[scalar-relativistic r2SCAN] Y + Pd system (two neutral atoms in free space), lowest-energy electronic state found: energy of the next electron configuration found above the lowest (1.3 Å apart) = 0.13 eV, energy of the next electron configuration found above the lowest (1.4 Å apart) = 0.04 eV, energy of the next electron configuration found above the lowest (1.5 Å apart) = 0.20 eV, energy of the next electron configuration found above the lowest (1.6 Å apart) = 0.36 eV, energy of the next electron configuration found above the lowest (1.8 Å apart) = 0.61 eV, energy of the next electron configuration found above the lowest (2 Å apart) = 0.54 eV
[DFT-r2SCAN] amorphous In-Ga-O with In:Ga = 1:1, In atom (bonded to 5 O; 2.78 Å from the defect) at an O vacancy holding two H (charge +2; as one H on metal and a hydroxyl; the missing O was bonded to 2 In and 1 Ga; nearest metals Ga at 1.9 Å, In at 2.3 Å, In at 2.3 Å, Ga at 3.6 Å and In at 3.7 Å) (remark: such values missed their lab check, which had only other elements; a learned potential made the glass): quadrupole coupling C_Q of ¹¹⁵In = 204 MHz, field-gradient asymmetry η = 0.59
[rev-vdW-DF2] CH₃/θ-CuAl₂(001) (Al termination, Cl precoverage 9.6 nm⁻²), in-plane cell area 1.46 nm² (remark: the surface itself rearranges; an adsorbed state may be short-lived; the layer has a lower arrangement that the search missed; may include a further rebuilding of the surface): net Bader charge on the adsorbate = -0.65 e, work function change on adsorption = -0.06 eV, highest harmonic wavenumber of the adsorbate = 3060 cm-1
[CCSD(T)//PBE0-D3(BJ)] gas-phase reaction GaMe2(dmae) → GaMe2 + dmae, dmae: 2-dimethylaminoethoxo (remark: not checked against measurements): bond dissociation enthalpy at 298 K = 484.3 kJ/mol
[r2SCAN+rVV10] rock-salt phase of Al₀.₇₅Sc₀.₂₅N containing 6.25 at.% Zn (cation basis) with a compensating N-site vacancy fraction of 2.08%, no applied stress, one SQS realization with cell contents Al₃₃Sc₁₂Zn₃N₄₇: effective coordination number of Al = 5.7, mean bond length of Al = 2.052 Å, effective coordination number of Sc = 5.8, mean bond length of Sc = 2.155 Å, effective coordination number of Zn = 5.2, mean bond length of Zn = 2.123 Å
[HSE06 on r2SCAN+rVV10 geometries] B-substituted AlN in the rocksalt structure (B cation-site fraction 6.25%), no applied stress, one SQS realization with cell contents Al₄₅B₃N₄₈ (remark: not checked against measurements): highest filled level relative to the wurtzite phase's (aligned at the anions) = 0.84 eV, lowest empty level relative to the wurtzite phase's (aligned at the anions) = -0.10 eV
[r2SCAN + T-matrix and Boltzmann transport] rutile GeO₂, aluminum atom occupying a germanium lattice site (Al_{Ge}), direction-averaged, q = -1, n_def = 1e20 cm⁻³, carrier-phonon scattering not included (remark: this method missed its lab check on dopants that give free carriers; the defect's scattering is probably a little low): lattice thermal conductivity at 200 K = 85.4 W/(m K), lattice thermal conductivity at 400 K = 35.1 W/(m K), lattice thermal conductivity at 600 K = 22.2 W/(m K)
[CCSD(T)//ωB97X-D3(BJ)] gas-phase fragmentation of Mo(C₆H₆) into atomic molybdenum and C₆H₆ (remark: not checked against measurements; some of this molecule's thresholds have a large triples correction): bond dissociation energy at 0 K = 1.31 eV